First-principles data

At the r2SCAN+rVV10 with HSE06 band edges level, a BiOF(001)/GeAsSe(001) junction (remark: this method missed its lab check) shows a conduction band discontinuity ΔE_c (positive if higher in BiOF) of 0.63 eV.
According to r2SCAN+D4, LiI (Fm-3m) has a TO phonon frequency at Γ of 134 1/cm. Measurements on LiI (Fm-3m) find a zone-centre TO phonon of 144 cm⁻¹ (NaCl structure).
At the r2SCAN with HSE06 band edges level, Zn-site Mn in cubic ordered ZnSe0.25S0.75 (P-43m, No. 215) (growth conditions giving the lowest defect formation energy) shows a formation energy with the Fermi level at midgap of 0.15 eV.
At the r2SCAN+rVV10 level, the Mössbauer signal from 121Sb nuclei in orthorhombic CdSbTl (Pnma, No. 62) shows an antimony electric field gradient (V_zz) of -2.30 ×10²¹ V/m² and an EFG asymmetry (Sb) of 0.13.
At the DFT-r2SCAN level, orthorhombic CuGe3La3 (Imm2, No. 44) shows an average Bader volume per La atom of 25.1 Å³, an average Bader volume per Cu atom of 18.4 Å³ and an average Bader volume per Ge atom of 27.2 Å³.
At the r2SCAN+rVV10 level, Sr-terminated SrVO3(001) covered by Pb(001) shows an interfacial separation of 3.37 Å.
According to r2SCAN+rVV10, ScB12(111)/TaNi2(110) (remark: the work of separation and contact potential missed their lab checks) has a work per unit area to separate the interface into two free surfaces of 5.31 J m-2 and a contact potential across the interface of 0.82 eV.
At the r2SCAN+rVV10 and r2SCAN level, CaY2Te4 (P2/m) shows a polaron-renormalized hole effective mass of 0.59 m0.
At the DFT-r2SCAN level, AgBS2 (R3c) (at 300 K) shows a heat-capacity-weighted phonon–phonon linewidth in per cent of frequency of 4.6.
According to DFT-r2SCAN, the 197Au Mössbauer spectrum of PtCu6Au (P4/mmm) has a quadrupole splitting (QS) at the Au site of -0.08 mm/s, a gold electric field gradient (V_zz) of -0.74 ×10²¹ V/m² and an EFG asymmetry (Au) of 0.00.
According to DFT-r2SCAN, tetragonal HfIr2Mg (P4/mmm, No. 123) has an iridium electric field gradient (V_zz) of -13.1 ×10²¹ V/m², an EFG asymmetry (Ir) of 0.00, a magnitude of the Ir quadrupole coupling constant of 259 MHz and a highest-frequency Ir NQR line of 130 MHz.
According to r2SCAN+rVV10 shifted to the HSE06 gap, MoO3 (Cmcm) has a direct optical absorption coefficient α at λ = 589 nm of 3.0 per μm.
At the DFT-r2SCAN level, monoclinic Al9BO19Si2 (Cm, No. 8) (remark: signs depend on the cell's orientation) shows an EO coefficient r53 of -0.14 pm/V.
At the r2SCAN+U level, rhombohedral MnO12S3Ti (R3c, No. 161) (for T = 300 K) shows a frequency below which phonons contribute 90% of κ_L in 100 nm grains of 326 1/cm.
At the DFT-r2SCAN level, the Mössbauer signal from 193Ir nuclei in tetragonal IrMg2Rh2Zn5 (P4/mbm, No. 127) shows a quadrupole splitting (QS) at the Ir site of 0.62 mm/s, an iridium electric field gradient (V_zz) of 4.02 ×10²¹ V/m² and an EFG asymmetry (Ir) of 0.00.
At the r2SCAN+rVV10 shifted to the HSE06 gap level, Li2LaPuSe4 (P2/m) shows a calculated absorption threshold measured from the band-gap energy of 0.15 eV.
According to DFT-r2SCAN, rhombohedral BiF12Mg3Rb2 (R-3m, No. 166) has an electron DOS effective mass of 11 m0, a 300 K effective density of conduction-band states N_C of 9.7e+20 cm^-3, a valence band DOS mass of 23 m0 and a VB effective density of states at room temperature of 2.8e+21 cm^-3.
According to r2SCAN+rVV10 shifted to the HSE06 gap, triclinic C30H8F10N4 (P-1, No. 2) has a direct optical absorption coefficient α at λ = 589 nm of 7.0 per μm.
According to r2SCAN with HSE06 band edges, O-site Cl in delafossite AgO2Sc (in equilibrium with the competing phases the host would decompose into) (remark: further charges may be stable) has a ΔE_f(q = +1) with the Fermi energy at the VBM of 1.11 eV.
According to DFT-r2SCAN, tetragonal CCoHfRu2 (P4/mmm, No. 123) has a D_sw of 709 meV Å² and an A_ex of 5.2 pJ/m.
At the DD-RSH-CAM level, Se vacancy in BiCuPdSe3 (P212121) (site 4a at 0.23 0.13 0.91) (remark: further charges may be stable) shows a (2+/0) level relative to the valence band maximum of 0.27 eV and a (2+/0) level's depth below the conduction band minimum of 0.77 eV.
According to DFT-r2SCAN, tetragonal Ga7Ir2Sc (I4/mmm, No. 139) has an iridium electric field gradient (V_zz) of -7.12 ×10²¹ V/m² and an EFG asymmetry (Ir) of 0.00.
At the DFT-r2SCAN level, the Mössbauer signal from 193Ir nuclei in trigonal IrPt2Sb6 (P-31m, No. 162) shows a quadrupole splitting (QS) at the Ir site of -1.82 mm/s, an iridium electric field gradient (V_zz) of -11.8 ×10²¹ V/m² and an EFG asymmetry (Ir) of 0.00.
According to r2SCAN with HSE06 band edges, O-site Cl in orthorhombic dibarium silicate (growth environment most conducive to this defect, lattice site 4c (0.19, 0.25, 0.43)) (remark: further charges may be stable) has a formation energy with the Fermi level at midgap of 1.90 eV.
According to DFT-r2SCAN, a TaN/BP(001) Schottky junction has an interface energy per unit area of 0.66 J m-2.
At the r2SCAN+rVV10 level, orthorhombic HfTe3 (hafnium tritelluride) (Cmcm, No. 63) shows a light transmittance τ_v of a 10 nm layer of 45 %.
At the G0W0@r2SCAN level, alpha-silver orthovanadate (structure relaxed at the r²SCAN level) shows a calculated minimum direct band gap of 2.59 eV.
According to DFT-r2SCAN, orthorhombic CaMg14Sn (Amm2, No. 38) has an average QTAIM charge of Mg of 0.14 e.
At the DFT-r2SCAN level, Fe2AuAl (I4/mmm) shows a gold electric field gradient (V_zz) of -23.0 ×10²¹ V/m², an EFG asymmetry (Au) of 0.00, a magnitude of the Au quadrupole coupling constant of 304 MHz and a highest-frequency Au NQR line of 152 MHz.
According to HSE06+SOC, n-type conduction in double perovskite La2LiO6Ta has a thermopower at room temperature for a doping level of 1e+18 cm⁻³ of -574 μV/K, a thermopower at room temperature for a doping level of 1e+19 cm⁻³ of -379 μV/K, a thermopower at room temperature for a doping level of 1e+20 cm⁻³ of -203 μV/K and a thermopower at room temperature for a doping level of 1e+21 cm⁻³ of -73 μV/K.
According to r2SCAN with HSE06 band edges, interstitial O in thortveitite-type indium pyrosilicate has an unpaired-electron count n_unp at a net charge of +2 of 2.
At the DFT-r2SCAN level, Ca3CuIrO6 (C2/c) shows an Ir-site μ_spin magnitude (incl. SOC) of 0.25 μB and a total spin magnetic moment with spin-orbit coupling of 0.42 μB per formula unit.